| formula | system | functional | remark | result |
|---|---|---|---|---|
| β-Si3N4(0001) surface with 6.0 NH2 and 6.0 NH groups per nm² | C atom (in a molecule with no bond to the surface; bonded to 3 H and C; one of 3 alike) of intact adsorbed dicobalt hexacarbonyl tert-butylacetylene, adsorbate coverage of 0.67 per nm² | r2SCAN ΔSCF on r2SCAN+rVV10 geometries | its lab check passed, but had no case like this | core-level C 1s binding energy (from the vacuum level of the adsorbate-free surface, calibrated to one measured line) 289.54 eV |
| pristine p(2×2)-reconstructed Ge(100) with buckled dimers | C atom (bonded to H and 2 C; one of 4 alike) of intact adsorbed benzotriazole, adsorbate coverage of 0.78 per nm² | HSE06 ΔSCF on r2SCAN+rVV10 geometries | its lab check passed, but had no case like this; less sure, as electrons probably drifted into a level that the hole pulls down | core-level C 1s binding energy (from the vacuum level of the adsorbate-free surface, calibrated to one measured line) 290.46 eV |
| bare Cu(100) | C atom (in CO; bonded to O, and to 4 Cu of the surface) of reacted W(CO)6 (split into C5O5W (on Cu) and CO (on Cu)), coverage 0.99 per nm² | r2SCAN ΔSCF on r2SCAN+rVV10 geometries | its lab check passed, but had no case like this; other products may be lower | core-level C 1s binding energy (from the Fermi level, calibrated to one measured line) 285.39 eV |
| bare monoclinic ZrO2(-111) | C atom (bonded to 3 H and C; one of 2 alike) of intact adsorbed ZnEt2, coverage 0.75 per nm² | HSE06 ΔSCF on r2SCAN+rVV10 geometries | its lab check passed, but had no case like this | core-level C 1s binding energy (from the vacuum level of the adsorbate-free surface, calibrated to one measured line) 289.72 eV |
| pristine Ru(0001) | C atom (bonded to H and 2 C, and to 2 Ru of the surface) of intact adsorbed Mo(C6H6)2, adsorbate coverage of 0.99 per nm² | RPBE ΔSCF on r2SCAN+rVV10 geometries | its lab check passed, but had no case like this; partly dissociated, with a bond stretched by over 18%; at best metastable, as a reacted form is lower | core-level C 1s binding energy (from the Fermi level, calibrated to one measured line) 284.67 eV |
| surface-fluorinated (-111)-oriented monoclinic HfO2 (fluorine areal density 18.3 nm⁻²) | C atom (bonded to 3 H and C, and to Hf of the surface) of intact adsorbed AlMe2(OiPr), adsorbate coverage of 0.76 per nm² | HSE06 ΔSCF on r2SCAN+rVV10 geometries | its lab check passed, but had no case like this; the surface is metastable, as it has a lower form; a bond of the surface opens | core-level C 1s binding energy (from the vacuum level of the adsorbate-free surface, calibrated to one measured line) 292.41 eV |
| hydroxylated wurtzite-phase ZnO(10-10) carrying 3.0 terminal and 3.0 bridging OH with 3.0 co-adsorbed H2O per nm² | C atom (in C4H12NSi; bonded to 3 H and C; one of 2 alike) of the adsorbed product of the step O-H* + SiH2(NEt2)2 → O-SiH2(NEt2)* + HNEt2, adsorbate coverage of 0.75 per nm² | PBEsol ΔSCF on r2SCAN+rVV10 geometries | its lab check passed, but had no case like this; the product may have lower forms | core-level C 1s binding energy (from the vacuum level of the adsorbate-free surface, calibrated to one measured line) 289.35 eV |
| pristine AlN(10-10) | C atom (bonded to 2 H and 2 C; one of 2 alike) of intact adsorbed Ru(EtCp)2, adsorbate coverage of 0.59 per nm² | r2SCAN ΔSCF on r2SCAN+rVV10 geometries | its lab check passed, but had no case like this; partly dissociated, with a bond stretched by over 18% | core-level C 1s binding energy (from the vacuum level of the adsorbate-free surface, calibrated to one measured line) 290.28 eV |
| fluorinated bixbyite Y2O3(111) at a bridging F coverage of 3.1 nm⁻² | C atom (in C5H7O2; bonded to H and 2 C) of reacted acetylacetone (enol) (split into C5H7O2 (on Y) and H (on O)), adsorbate coverage of 0.52 per nm² | HSE06 ΔSCF on r2SCAN+rVV10 geometries | its lab check passed, but had no case like this; other products may be lower | core-level C 1s binding energy (from the vacuum level of the adsorbate-free surface, calibrated to one measured line) 289.13 eV |
| OH-terminated α-cristobalite SiO2(101) bearing 4.9 single Si–OH groups per square nanometer | C atom (in C9H22O4V; bonded to 3 H and C; one of 6 alike) of the adsorbed product of the step O-H* + VO(OiPr)3 → O-V(OH)(OiPr)3*, adsorbate coverage of 0.61 per nm² | HSE06 ΔSCF on r2SCAN+rVV10 geometries | its lab check passed, but had no case like this; the product may have lower forms | core-level C 1s binding energy (from the vacuum level of the adsorbate-free surface, calibrated to one measured line) 290.38 eV |
| pristine W(110) | C atom (in CF; bonded to F, and to 4 W of the surface) of reacted CF3 (split into CF (on W) and 2 × F (on W)), adsorbate coverage of 0.88 per nm² | r2SCAN ΔSCF on r2SCAN+rVV10 geometries | its lab check passed, but had no case like this; other products may be lower | core-level C 1s binding energy (from the Fermi level, calibrated to one measured line) 284.52 eV |
| amorphous InGaZnO4 bearing 6.9 OH groups per square nanometer | C atom (bonded to 3 H and C) of intact adsorbed Pt(MeCp)Me3, adsorbate coverage of 0.86 per nm² | HSE06 ΔSCF on r2SCAN+rVV10 geometries | its lab check passed, but had no case like this; one small patch, and a learned potential made the glass; the surface is metastable, as it has a lower form; partly dissociated, with a bond stretched by over 18%; a bond of the surface opens | core-level C 1s binding energy (from the vacuum level of the adsorbate-free surface, calibrated to one measured line) 289.76 eV |
| chlorine-passivated Si0.5Ge0.5(100)-2×1 surface (one Cl on each dimer atom) | C atom (bonded to 2 C and N) of intact adsorbed aniline, adsorbate coverage of 0.82 per nm² | HSE06 ΔSCF on r2SCAN+rVV10 geometries | one random arrangement of the alloy | core-level C 1s binding energy (from the vacuum level of the adsorbate-free surface, calibrated to one measured line) 291.54 eV |
| pristine Mo(110) | C atom (bonded to 3 H and C; one of 2 alike) of intact adsorbed HNEt2, adsorbate coverage of 0.89 per nm² | PBEsol ΔSCF on r2SCAN+rVV10 geometries | its lab check passed, but had no case like this | core-level C 1s binding energy (from the Fermi level, calibrated to one measured line) 284.94 eV |
| pristine Rh(111) | C atom (in C8H13Pt; bonded to 3 H and Pt; C-Pt 2.02 Å) of the adsorbed product of the step Pt(MeCp)Me3 → Pt(MeCp)Me2* + Me*, adsorbate coverage of 1.01 per nm² | RPBE ΔSCF on r2SCAN+rVV10 geometries | its lab check passed, but had no case like this; the product may have lower forms | core-level C 1s binding energy (from the Fermi level, calibrated to one measured line) 283.29 eV |
| adsorbate-free cubic-phase TaN(100) with structural distortion | C atom (bonded to 2 H, C and Ga; one of 2 alike) of intact adsorbed GaEt3, adsorbate coverage of 0.65 per nm² | RPBE ΔSCF on r2SCAN+rVV10 geometries | its lab check passed, but had no case like this; the thin slab distorts; the surface is metastable, as it has a lower form; the slab is probably too thin, so it may be 0.4 eV off; the hole is probably overscreened in this small cell | core-level C 1s binding energy (from the Fermi level, calibrated to one measured line) 284.76 eV |
| pristine GaN(10-10) | C atom (in CH3; bonded to 3 H, and to Ga of the surface) of reacted SiHMe3 (split into C2H7Si (on N) and CH3 (on Ga)), adsorbate coverage of 1.01 per nm² | PBEsol ΔSCF on r2SCAN+rVV10 geometries | its lab check passed, but had no case like this; other products may be lower | core-level C 1s binding energy (from the vacuum level of the adsorbate-free surface, calibrated to one measured line) 288.64 eV |
| pristine Al(111) | C atom (in CH2; bonded to 2 H, and to 2 Al of the surface) of the adsorbed product of the step Me* → CH2* + H* (earlier: Me is adsorbed alone), adsorbate coverage of 0.91 per nm² | RPBE ΔSCF on r2SCAN+rVV10 geometries | its lab check passed, but had no case like this; the product may have lower forms | core-level C 1s binding energy (from the Fermi level, calibrated to one measured line) 282.57 eV |
| pristine TiN(100) | C atom (in C2H6N; bonded to 3 H and N; one of 2 alike) of the adsorbed product of the step W(NtBu)2(NMe2)2 → W(NtBu)2(NMe2)* + NMe2*, adsorbate coverage of 0.86 per nm² | RPBE ΔSCF on r2SCAN+rVV10 geometries | its lab check passed, but had no case like this; the product may have lower forms; the hole is probably overscreened in this small cell | core-level C 1s binding energy (from the Fermi level, calibrated to one measured line) 285.84 eV |
| pristine Pt(111) | C atom (in CH3; bonded to 3 H, and to Pt of the surface; one of 2 alike) of reacted AlMe3 (split into CH3Al (on Pt) and 2 × CH3 (on Pt)), adsorbate coverage of 0.94 per nm² | RPBE ΔSCF on r2SCAN+rVV10 geometries | its lab check passed, but had no case like this; other products may be lower | core-level C 1s binding energy (from the Fermi level, calibrated to one measured line) 283.03 eV |
| hydroxylated hexagonal La2O3(0001) (10.0 OH/nm²) | C atom (bonded to O and 2 C, and to O of the surface) of intact adsorbed acetylacetone (enol), adsorbate coverage of 0.83 per nm² | PBEsol ΔSCF on r2SCAN+rVV10 geometries | its lab check passed, but had no case like this; one of several forms of this termination; the surface is metastable, as it has a lower form; at best metastable, as a reacted form is lower; a bond of the surface opens; a little less sure, as it converged slowly | core-level C 1s binding energy (from the vacuum level of the adsorbate-free surface, calibrated to one measured line) 291.26 eV |
| pristine InAs(110) | C atom (in C2H5; bonded to 3 H and C) of the adsorbed product of the step ZnEt2 → ZnEt* + Et*, adsorbate coverage of 0.64 per nm² | PBEsol ΔSCF on r2SCAN+rVV10 geometries | its lab check passed, but had no case like this; the product may have lower forms | core-level C 1s binding energy (from the vacuum level of the adsorbate-free surface, calibrated to one measured line) 289.06 eV |
| bare InP(110) | C atom (in C6H18N3Sn; bonded to 3 H and N; C-N 1.45 Å; one of 4 alike) of reacted Sn(NMe2)4 (split into C6H18N3Sn (on In) and C2H6N (on P)), coverage 0.68 per nm² | r2SCAN ΔSCF on r2SCAN+rVV10 geometries | its lab check passed, but had no case like this; other products may be lower | core-level C 1s binding energy (from the vacuum level of the adsorbate-free surface, calibrated to one measured line) 290.28 eV |
| clean C54-TiSi2(001) | C atom (in C3H9Si; bonded to 3 H and Si; one of 2 alike) of reacted SiMe3F (split into C3H9Si (on Si and Ti) and F (on Ti)), adsorbate coverage of 0.64 per nm² | r2SCAN ΔSCF on r2SCAN+rVV10 geometries | its lab check passed, but had no case like this; the thin slab distorts; the surface is metastable, as it has a lower form; other products may be lower | core-level C 1s binding energy (from the Fermi level, calibrated to one measured line) 284.44 eV |